First-principles data

Task: estimate the PBE+D3(BJ) result for HfSn2Se6 (space group C2/m, no. 12).
Answer: lattice constant a 13.96 Å, lattice constant b 3.795 Å and lattice constant c 8.844 Å

Task: estimate the rSCAN result for tin at the silicon position (10-fold site) in CoNiSi4 (space group R-3m, no. 166) (25% Sn doping).
Answer: density of states within about 0.4 eV of the Fermi level 0.246 states/eV per atom

Q: What does optB88-vdW give for a neutral phosphorus self-interstitial in ordered GaP0.75As0.25 (space group P-4m2, no. 115) (32-atom supercell, elemental reference states) (remark: doubtful: it includes the strain energy of another functional's geometry)?
A: The formation energy is 3.79 eV.

Q: What does DFT (PBE) give for a freestanding sheet of ordered Mo0.75W0.25S2?
A: The ionization potential is 5.87 eV.

Q: What does PBE0@PBE give for a freestanding sheet of 24H-CdI2 (space group P3m1, no. 156) (2 layers thick)?
A: The electron affinity is 3.31 eV.

Q: What does DFT (PBE) give for ordered Si0.5Sn0.125Ge0.375 (space group P2_1/m, no. 11)?
A: The energy of mixing from SiSn and SiGe in the R-3m structure is 19.37 meV/atom.

Task: estimate the DFT-LDA result for ordered NiGe0.5Si0.5 (space group Pmn2_1, no. 31).
Answer: density of states within about 0.2 eV of the Fermi level 0.260 states/eV per atom

Task: estimate the SevenNet-0+D3(BJ) (machine-learned potential) result for a freestanding sheet of Cu2WP2Cl2 (space group Fmm2, no. 42) (2 layers thick).
Answer: cleavage energy 0.45 J/m²

Q: What does DFT-LDA give for HfSnGeSiO8 (space group P-1, no. 2)?
A: The hole mass (harmonic mean over directions) is 1.489 m_e and the energy of mixing from Sn2GeSiO8 and Hf2GeSiO8 in the C2/m structure is 11.68 meV/atom.

Q: What does DFT (PBE) give for NaCuSe (space group Cmme, no. 67) (ε_biaxial = +0.8%, strain plane (110))?
A: The lattice constant a is 5.759 Å, the lattice constant b is 5.853 Å and the lattice constant c is 6.953 Å.

Q: What does r2SCAN meta-GGA give for the (110) face of ordered W0.5Mo0.5Si2 (space group P4/mmm, no. 123) (4.5 Å thick film)?
A: The surface energy is 2.29 J/m².

Task: estimate the SevenNet-0 (machine-learned potential) result for ZnHfO2F2 (space group Cm).
Answer: volume 11.6 Å³ per atom

Q: What does SevenNet-0+D3(BJ) (machine-learned potential) give for Si3GeO8 (space group P2)?
A: The energy of mixing from GeO2 and SiO2 in the Pbcn structure is 12.27 meV/atom.

Q: What does r2SCAN meta-GGA give for the neutral gallium vacancy in GaAlS3 (space group P-1, no. 2) (30-atom supercell, elemental reference states) (remark: doubtful: it includes the strain energy of another functional's geometry)?
A: The formation energy is 4.37 eV.

Task: estimate the DFT (PBE) result for KMg2Zn2AsO3 (space group Amm2, no. 38) (remark: doubtful: the cell and its end members may not have kept one structure).
Answer: energy of mixing from KZn4AsO3 and KMg4AsO3 in the P-6m2 structure -38.62 meV/atom

Task: estimate the r2SCAN meta-GGA result for the (11-20) face of MnCo (space group P-6m2, no. 187) (6.1 Å thick film).
Answer: density of states within about 0.2 eV of the Fermi level 0.907 states/eV per atom, spin polarisation near the Fermi level -49.42 % and largest spin moment on one atom 3.868 μB

Q: What does DFT (PBE) give for the (111) face of Cu3Au-type PtCu3 (4.3 Å thick film)?
A: The mean distance to the nearest neighbour is 2.578 Å, the distance between the film's outermost nuclei is 2.174 Å and the shortest distance between two atoms is 2.571 Å.

Task: estimate the DFT (PBEsol) result for B substituting for Ge (site 1 of 2) in Ge2STe (space group Cm) (1 in 18).
Answer: lattice constant a 7.247 Å, lattice constant b 3.956 Å, lattice constant c 6.697 Å, mean distance from the doped site to its 6 nearest neighbours 2.603 Å and change in volume per atom 0.410 %

Q: What does DFT (PBEsol) give for the (100) surface of In2AlSb2As (space group Imm2) (6.6 Å film)?
A: The mean distance to the nearest neighbour is 2.595 Å, the distance between the film's outermost nuclei is 5.098 Å and the shortest distance between two atoms is 2.460 Å.

Task: estimate the PBE+D3(BJ) result for a freestanding sheet of ordered AlSe0.5S0.5 (space group P3m1, no. 156) (1-layer-thick film).
Answer: calculated smallest direct gap 2.703 eV

Q: What does DFT (PBE) give for tin at the arsenic position (site 4 of 5) in Al7P2As5 (space group R3m, no. 160) (substitution level 1/15)?
A: The substitution energy is 2.44 eV.

Task: estimate the vdW-DF-C09 result for neutral interstitial carbon in A15 Mo3Al (supercell of 32 atoms).
Answer: density of states within about 0.4 eV of the Fermi level 0.462 states/eV per atom

Task: estimate the r2SCAN meta-GGA result for the (100) surface of SiGe (space group I-4m2) (7.8 Å film, hydrogen-capped).
Answer: ionization potential 4.72 eV

Q: What does DFT (PBE) give for α-Sn (space group Fd-3m, no. 227)?
A: The bulk modulus is 36 GPa.
In the lab, Sn (Fd-3m) shows a bulk modulus of 42.5 GPa (semiconducting form).